First-principles data

Compound & Symmetry & Case & Method & Result \\
\hline
GeSiS₄(001) & I4̄, No. 82 & terminated by half a layer of Ge, with 2 S beneath, from the bulk band edges & r2SCAN meta-GGA & CBM depth below vacuum 4.17 eV \\
Ag₄BaTe₃(001) & P4/mmm, No. 123 & terminated by half a layer of Ba, with Te beneath, from the bulk band edges & r2SCAN+rVV10 & CBM depth below vacuum 1.45 eV \\
NbSe₅(021) & Cmcm, No. 63 & terminated by half a layer of Se, with half a layer of Se and Se beneath & r2SCAN+rVV10 & azimuthally averaged tensile surface stress 0.2 N/m \\
Sn₂ZnO₅ & Cmcm, No. 63 & point defect V_O, site (0, 0.05, 0.11), multiplicity 8, Wyckoff letter f & r2SCAN with HSE06 band edges & unpaired-spin count for q = +2 0.00; unpaired-spin count for q = +1 1; unpaired-spin count for q = 0 0.00 \\